crystal; symmetry; system; method; remark; result; measured
monoclinic Mn3 Sn2 V3; Pm; [010] axis strained by +2%, remaining dimensions unchanged; GGA-PBE; doubtful; calculated electronic band gap 0.00 eV; -
monoclinic C7 Ge3 Si2; Cm; biaxial ε∥ = -1.2%, (100) plane; GGA-PBE; -; mean atomic volume 10.9 A^3/atom; -
corundum-type Mg4Ta2O9; P-3c1; -; TPSS; doubtful; hole effective mass (harmonic mean over directions) 2.765 m0; -
hexagonal La1 Pd5; P6/mmm; -; r2SCAN+rVV10; -; calculated electronic band gap 0.00 eV; -
orthorhombic Ge2 O8 Si1 Sn1; Immm; biaxially strained by -2.4% in the (010) plane, cell otherwise fixed; PBE0@PBE; -; calculated min. direct gap 5.238 eV; -
orthorhombic ordered Hf0.5Zr0.5O2; Pmmn; biaxial ε∥ = +1.6%, (001) plane; GGA-PBE; -; "strain energy Es 9.237 meV/atom; average in-plane stress (σxx + σyy)/2 (tensile > 0) 8.316 GPa"; -
tetragonal Fe1 Ni9 Pt2; P4/mmm; -; WC; -; "electronic DOS in a window of about ±0.4 eV centered on the Fermi energy 1.225 states/eV per atom; near-EF spin polarization -53.37 %; highest spin magnetic moment among all atomic sites 2.904 Bohr magnetons"; -
hexagonal Fe2 O9 Se3; P6_3/m; [0001] axis strained uniaxially by +3%; LDA+U; not the ground state; highest spin magnetic moment among all atomic sites 4.244 Bohr magnetons; -
Ta2NbSbO10; Pm; -; GGA-PBE; -; mean atomic volume 14.2 A^3/atom; -
Cu4In3AlO8; P2/m; +1% uniaxial strain along [001]; LDA; -; average electron effective mass 0.47 m0; -
Sn2PbSiO8; P2; -; RPBE+D3; -; calculated min. direct gap 1.020 eV; -
orthorhombic Co1 Cu1 Si2; Pmc2_1; biaxial ε∥ = +2%, (001) plane; GGA-PBEsol; -; "unit-cell edge length a 3.393 Å; cell length b 5.759 Å; unit-cell parameter c 5.078 Å; D_calc 5.980 g/cm^3; mean nearest-neighbour (NN) spacing 2.285 Å; shortest Si–neighbor distance in the first coordination shell 2.249 Å"; -
tetragonal Au1 F4 Li3; I4/mmm; -; PET-MAD-S 1.6 (machine-learned potential); -; ΔEf -2.29 eV atom⁻¹; -
rhombohedral Rb1 Se6 Te2; R-3m; at p = 1 GPa; r2SCAN+D3(BJ); -; electronic DOS in a window of about ±0.4 eV centered on the Fermi energy 0.452 states/eV per atom; -
monoclinic ordered Ga0.25Al0.75As; Cm; -; LDA; -; average electron effective mass 0.13 m0; -
InS; -; sheet, -0.8% uniaxial strain in its plane, at right angles to a shortest lattice vector; PBE+D2; doubtful; hole effective mass (harmonic mean over directions) 3.911 m0; -
tetragonal I1 Mg1 N3 Zr2; P4/mmm; -; GGA-PBEsol; -; "unit-cell edge length a 3.168 Å; unit-cell parameter c 10.58 Å; D_calc 5.875 g/cm^3; mean nearest-neighbour (NN) spacing 2.299 Å"; -
cubic Au1 Cd1 Lu6; Pm-3; at p = 6 GPa; RPBE; -; electronic DOS in a window of about ±0.2 eV centered on the Fermi energy 1.061 states/eV per atom; -
rhombohedral KNbO3; R3m; -; GGA-PBE; -; "elastic constant C33 193.9 GPa; elastic constant C44 26.02 GPa; isotropic Poisson ratio (VRH) 0.351; longitudinal wave speed cL in a polycrystal 5.692 km/s; S-wave velocity of the polycrystalline material 2.724 km/s; Debye temperature derived from elastic moduli 383.8 K"; -
antiperovskite Sc3BPb; -; -; LDA; -; "electronic DOS in a window of about ±0.2 eV centered on the Fermi energy 0.279 states/eV per atom; Hill-averaged shear modulus GH 74.22 GPa; modulus of elasticity (Hill average) 174.3 GPa; elastic constant C11 209.6 GPa; elastic constant C12 29.11 GPa; elastic constant C44 65.10 GPa"; -
orthorhombic Al4 Mn2 Ni1 Zn1; Pmmm; -; SevenNet-0 (machine-learned potential); -; "Hill-averaged shear modulus GH 42.25 GPa; modulus of elasticity (Hill average) 114.2 GPa; isotropic Poisson ratio (VRH) 0.352; longitudinal wave speed cL in a polycrystal 5.917 km/s; S-wave velocity of the polycrystalline material 2.830 km/s; Debye temperature derived from elastic moduli 398.4 K"; -
cubic C1 N3 Ti4; Pm-3m; at p = 10 GPa; GFN1-xTB (tight binding); without LO-TO splitting; highest-frequency Γ mode without LO–TO splitting 577 cm⁻¹; -
wurtzite InAs; -; -; PW91; doubtful; "Hill-averaged shear modulus GH 23.90 GPa; modulus of elasticity (Hill average) 61.59 GPa; elastic constant C11 82.82 GPa; elastic constant C12 36.64 GPa; elastic constant C13 25.38 GPa; elastic constant C33 96.04 GPa"; InAs (F-43m): shear modulus 28 GPa, Young's modulus 74 GPa
anatase-type ZrO2; -; biaxial ε∥ = +2%, (001) plane; rigid-ion Morse (force field); -; "strain energy Es 16.52 meV/atom; average in-plane stress (σxx + σyy)/2 (tensile > 0) 9.072 GPa"; -